Computed values

the gas-phase dissociative ionization e⁻ + W(iPr)Cl5 → W(iPr)Cl4 + Cl⁺ + 2 e⁻ was studied in PBE0-D3(BJ)//ωB97X-D3(BJ) (remark: not checked against measurements), where its thermodynamic threshold energy at 0 K equals 14.93 eV.
Within r2SCAN, the asymmetric 61.9° grain boundary (1 -5 5)/(-7 -1 1) (Σ17) in L12 Al3Lu (remark: may depend on the cell's size) is found to have a largest void radius, taken to atomic centers with no atomic radius subtracted of 2.42 angstrom.
Within LDA on r2SCAN+rVV10 geometries, a Pca2_1 Hf0.5Zr0.5O2 (111) slab in vacuum (5 cation layers) (P along c, Hf and Zr ordered on alternate planes, 4 NH substituted for as many O per 45 Å² on each face) (remark: not checked against measurements; sensitive to the arrangement of H) is found to have a vacuum level difference between the polar faces (positive minus negative) of -1.56 eV.
Within r2SCAN+rVV10, the reaction Ru(EtCp)(dmpd) → C14H19Ru* + H* (by C-H scission; Ru(EtCp)(dmpd) = (2,4-dimethylpentadienyl)(ethylcyclopentadienyl)ruthenium) at a full inhibitor layer of pyridine (bound by pyridine → pyridine*; 2.5 per nm²), less one molecule per cell, on pristine Ru(0001) (surface cell area 1.57 nm²) (remark: an unconfirmed saddle) is found to have a dTS(C–H), reacting atoms of 1.39 angstrom, a dTS(H–Ru), reacting atoms of 1.70 angstrom and a dTS(C–Ru), reacting atoms of 2.31 angstrom.
An In atom (neighbours O at 2.09, 2.09, 2.12, 2.17 and 2.18 Å; nearest metal Zn at 3.21 Å) in amorphous indium gallium zinc oxide with an atomic ratio of In:Ga:Zn = 5:1:3 (quenched structure 1, no defects) was studied in LAK ΔSCF on r2SCAN geometries (remark: not checked against measurements; a learned potential made the glass), where its In 3d chemical shift in binding energy, referenced to the average of all In sites in the defect-free film equals 0.08 eV.
Hg on Si's site in 4H-SiC in P63mc (on the hexagonal site of Si, net spin 2 μB at charge 0 and 1 μB at charge -1) was studied in HISS + one-dimensional multiphonon theory with HSE06 coupling (remark: from an extrapolated curve; other routes probably dominate; such values missed their lab check badly, and real capture can be far faster), where its direct multiphonon-emission cross section for valence-band hole capture at 300 K, q = -1 equals 1e-18 cm².
orthorhombic antipolar Hf0.5Zr0.5O2 (space group No. 61, Pbca) containing aluminum on 12.5% and niobium on 12.5% of its cation sites (cell and ions relaxed to zero stress, single Hf12Zr12Al4Nb4O64 SQS cell) was studied in LDA (remark: not checked against measurements), where its total energy difference with respect to the polar Pca2_1 polymorph equals 12.5 meV per formula unit.
the gas-phase reaction ZnCl(NHMe) → ZnCl + NHMe was studied in CCSD(T)//PBE0-D3(BJ) (remark: not checked against measurements), where its BDE at 298 K equals 320.7 kJ mol⁻¹.
Within r2SCAN, the Rh interstitial (Rh(i)) in monoclinic hafnium dioxide in P2_1/c (spin state with total moment 0 μB for defect charge +3 and 1 μB for defect charge +2) (remark: this method missed its lab check) is found to have a trap level Et − Ev (+3/+2) of 0.68 eV and a trap depth Ec − Et (+3/+2) of 3.91 eV.
Ordered P-for-N substitution (1 per 8 N sites) in aluminium nitride (AlN) in P6_3mc (B4 parent lattice, cell formula Al8N7P, cell symmetry P3m1, total charge 0, shear plane (10-10), shear direction [-12-10], all other stresses zero) was studied in r2SCAN (remark: on a coarse k-mesh that may miss the band edges), where its energy gap Eg at the strain where the r2SCAN stress is largest (top of the filled states to bottom of the empty states, vanishing if the solute adds free electrons or holes) equals 2.27 eV.
A F-on-Al substitution (F(Al)) in titanium trialuminide (Al3Ti) in I4/mmm (D0_22-ordered, aluminum site at Wyckoff 2b) was studied in RPBE (remark: not checked against measurements), where its formation energy relative to the most stable F site in the extreme Al-rich limit, where a native defect has zero formation energy equals 1.88 eV, its formation energy relative to the most stable F site in the extreme Ti-rich limit, where a native defect has zero formation energy equals 0.11 eV and its ΔEf relative to the most stable F site (midpoint chemical potentials) equals 0.68 eV.
Within r2SCAN with semicore states, an O atom (bonded to 3 Ga at 1.85 to 2.01 Å) (the lower in coupling of 2 such) in Ga2O3 (amorphous) (quenched structure 4, no defects) (remark: such values missed their lab check; a learned potential made the glass) is found to have an electric quadrupole coupling constant C_Q of the O-17 nucleus of -3.00 MHz.
Within r2SCAN+SOC + Boltzmann transport with a constant mean free path, YNi4B in P6/mmm (r2SCAN structure) (remark: the same calculation in r2SCAN missed its lab check; so anisotropic that a polycrystal's value can lie far from the mean) is found to have a 1/(e·abs(mean RH)) at 295 K of 15.4 ×10²² cm⁻³ and a 295 K Hall mobility per nm of MFP of 0.255 cm²/(V s).
an unsupported 3-cation-layer ZrO2 (-111) slab cleaved from the monoclinic P21/c phase (bare slab, in-plane cell relaxed, areas from the unrelaxed cell) was studied in one-shot HSE06 on r2SCAN+rVV10 orbitals and geometries (remark: not checked against measurements; the k-mesh can miss a band edge), where its electron affinity measured from the bulk EC to the mean of the two surface vacuum levels equals 2.57 eV.
an added Al atom in a-SiOCN (11% H) (net charge +1, mean of the cells) was studied in DD-PBE0 on r2SCAN geometries (remark: not checked against measurements; the glass is a bond-switching model), where its barrier to diffuse 10 Å from its lowest-energy site equals 3.27 eV.
A Ga atom (bonded to 4 O at 1.83 to 1.84 Å) in amorphous In-Ga-Zn oxide (In:Ga:Zn = 1:3:2) (defect-free, quenched sample 2) was studied in LAK on r2SCAN geometries (remark: such values missed their lab check; a learned potential made the glass), where its NQCC C_Q for Ga-71 equals 12.6 MHz.
Within r2SCAN, an O atom (bonded to 4 Zn; 3.92 Å from the defect) at an O vacancy (charge 0; the missing O was bonded to 2 Ga and 1 Zn; nearest metals Ga at 1.6 Å, Ga at 1.6 Å, Zn at 2.9 Å, Zn at 3.4 Å and Zn at 3.4 Å) in a-GaZnO (Ga:Zn = 1:2) (remark: not checked against measurements; a learned potential made the glass; includes a lasting rearrangement of the glass; with the core hole its sign may differ) is found to have an O 1s binding energy shift in the initial-state approximation, relative to the O mean in the pristine film of -0.43 eV and an initial-state O 1s core-level shift (CLS) from the same atom's binding energy in the pristine structure of -0.23 eV.
Within r2SCAN+rVV10, a slab of hexagonal wurtzite AlN(0001) in contact on both sides with the N-terminated surface of short-circuited MoN(0001) electrodes (8 cation planes thick, NiAs-type MoN strained to fit the film, abrupt single-domain model, at the interface that the polarization points away from) (remark: not checked against measurements; an electrode reconstructed) is found to have a film–electrode spacing, measured from the outermost cations to the first electrode plane of 2.02 angstrom, a buckling of the first electrode layer of 0.15 angstrom, a Bader charge per unit area of the electrode half nearer the interface of -2.49 e/nm², a mean Bader charge q_Bader of the film's outermost N of -1.60 e and a maximum height of the film's N atoms above its outermost cation plane of 0.62 angstrom.
An In atom (bonded to 4 O; 3.40 Å from the defect) at an O vacancy holding two H (charge 0; as two H on metals; the missing O was bonded to 3 In and 1 Ga; nearest metals Ga at 1.9 Å, In at 2.2 Å, In at 2.3 Å, In at 2.5 Å and In at 3.4 Å) in a-InGaO (In:Ga = 2:1) was studied in HSE06 on r2SCAN geometries (remark: such values missed their lab check, which had only other elements; a learned potential made the glass), where its ¹¹⁵In quadrupolar coupling constant C_Q equals 121 MHz.
A N–N defect pair (N(O)–N(O)) in cubic indium sesquioxide (most stable geometry for each charge state) was studied in r2SCAN (remark: not checked against measurements), where its trace of the relaxation volume tensor for q = +3, EF at the VBM equals 14.3 Å^3 and its relaxation volume for q = +3, EF at the CBM equals 30.5 Å^3.
An In atom (bonded to 5 O; 3.82 Å from the defect) at interstitial H (charge -1; as H on metal; nearest metals Zn at 1.7 Å, Zn at 1.7 Å, Zn at 2.6 Å, Zn at 2.8 Å and Zn at 3.3 Å) in amorphous InGaZnO4 was studied in r2SCAN (remark: such values missed their lab check, which had only other elements; a learned potential made the glass; usually not the lowest form at this charge; includes a lasting rearrangement of the glass), where its ¹¹⁵In quadrupolar coupling constant C_Q equals -211 MHz and its asymmetry parameter of the nuclear quadrupole interaction equals 0.83.
a Si dangling bond (backed by two O and one Si) near the interface of SiO2 on Si(111) (1.4 Å into the amorphous SiO2 from interface 1, total charge +1, reaction: Si-H + H on an anion → bare Si + H2) was studied in r2SCAN (remark: one path at one site in one model; the same calculation in HSE06 missed its lab check), where its energy of the transition state with respect to a lone neutral dangling bond, a free H2 molecule and a hole at the Si VBM equals 0.07 eV and its ΔE of the final state (reference: dangling bond alone at q = 0, free H2, one hole at the Si VBM) equals -0.44 eV.
dissociative electron attachment to gas-phase Sn(NH2)4 producing Sn(NH2)3⁻ and NH2 was studied in PBE0-D3(BJ)//ωB97X-D3(BJ) (remark: not checked against measurements), where its thermodynamic threshold energy at 0 K equals 1.10 eV.
A Ge atom (bonded to 4 N) of gaseous tetrakis(dimethylamino)germane (Ge(NMe2)4) (isolated molecule) was studied in HSE06 ΔSCF on r2SCAN+rVV10 geometries (remark: a 3p hole stands in for the 3d one), where its Ge 3d5/2 core-electron binding energy (CEBE) relative to vacuum after calibration to a single measured line equals 35.94 eV and its Ge 3d5/2 core-level shift with respect to Ge bound to 4 H atoms in gaseous GeH4 equals -0.91 eV.
A Mg monovacancy (V(Mg)) in magnesium monoxide (MgO) (charge 0, spin 1, about D4h symmetry, nucleus: Mg with 6 O at 2.01 to 2.23 Å, 2.23 Å from the atom with the most spin, mean of 2 alike) was studied in DD-PBE0 on HSE06 geometries (remark: HSE06, which gave the structure, may spread the hole too far), where its e²qQ/h for ²⁵Mg equals 7.28 MHz and its Voronoi spin population of the atom equals 0.010 electrons.
The reaction N-H* + Mo(NMe2)4 → N-Mo(NMe2)3* + HNMe2 (Mo(NMe2)4 = tetrakis(dimethylamido)molybdenum) on amorphous Si3N4 with 4.3 NH2 and 4.3 NH per nm² (1.16 nm² cell, gas at 10 Pa) was studied in transition-state theory on r2SCAN+rVV10 (remark: this method missed its lab check on sticking probabilities; its edge-sharing tetrahedra may be unusually reactive; one patch of a glass that a learned potential made; the adsorbed and transition states count from slightly different forms of the surface; the slab has a lower form), where its Arrhenius activation energy of the reaction from the adsorbed state at 250 °C equals 0.63 eV, its log10 of the forward prefactor in s⁻¹ at 250 °C, with the adsorbed state as the initial state equals 11.9 and its base-10 logarithm of the unimolecular rate constant from the adsorbed state in s⁻¹ at 250 °C equals 5.8.
Within ωB97M-V/SMD//B3LYP-D4, F⁻-induced Si–C bond rupture in Si(OH)3-CH2SiH3 (a molecular model of SiC or SiCO) in aqueous media (associative pathway, 2 additional explicit waters, etchant concentration 1 mol/L) (remark: this method missed its lab check) is found to have a Δ‡G at 25 °C (greatest increase from the reactants or any preceding local minimum) of 117.2 kJ mol⁻¹, a log₁₀(k_TST/s⁻¹) per bond (25 °C, [etchant] = 1 M) of -7.7 and a log_10 of the second-order transition-state theory rate constant per bond in M⁻¹ s⁻¹ (25 °C, dilute limit) of -7.7.
Within HSE06 on r2SCAN geometries, an O atom (bonded to 2 In and 1 Ga; 3.27 Å from the defect) at an O vacancy (charge 0; the missing O was bonded to 3 In and 1 Ga; nearest metals In at 1.7 Å, Ga at 1.7 Å, In at 2.6 Å, In at 2.8 Å and In at 3.5 Å) in amorphous indium gallium zinc oxide with an atomic ratio of In:Ga:Zn = 3:1:1 (remark: such values missed their lab check; a learned potential made the glass) is found to have an electric quadrupole coupling constant C_Q of the O-17 nucleus of 5.92 MHz.
the gas-phase dissociation GaH(OMe)2 → Ga(OMe)2 + H was studied in ωB97M-V//ωB97X-D3(BJ) (remark: not checked against measurements), where its dissociation energy at 0 K equals 3.40 eV.
the Σ29 (423)[11-2] symmetric tilt grain boundary in CsCl-type IrAl was studied in r2SCAN + Landauer transport (remark: this method missed its lab check on pure metals' clean boundaries; may not be converged), where its area-normalized resistance equals 9.15 fΩ m², its mean electron reflectivity equals 73.9 % and its Landauer conductance per unit area equals 0.08082 ×10¹⁵ S/m².
Within HISS, F on O's site in amorphous In-Ga-Zn oxide (In:Ga:Zn = 2:2:1) (mean over sites, Fermi level at the conduction band minimum, against ½F2 and ½O2) (remark: a learned potential made the glass; not checked against measurements; some sites trap no further electrons; some of its traps are shallow in r2SCAN, and may ionise in a larger cell) is found to have a ΔEf (charge -1) of 0.25 eV.
Within HSE06 ΔSCF, a Si atom (bonded to 1 O at 1.57 Å and 3 N at 1.67 to 1.89 Å; 2.5 Å from the defect's centre; 0.4 Å into the amorphous Si3N4 from the interface) at an O vacancy (charge +2; 1.4 Å into the amorphous SiO2 from the interface) in a stack of SiO2 on Si3N4 (remark: atoms' shifts narrowly missed their lab check; one small model of the interface; the frozen core made Si's shifts 12% too large in test molecules) is found to have a Si 2p core-electron binding energy shift (ΔCEBE), zeroed at the interior average of the amorphous Si3N4 film without the defect of 1.94 eV.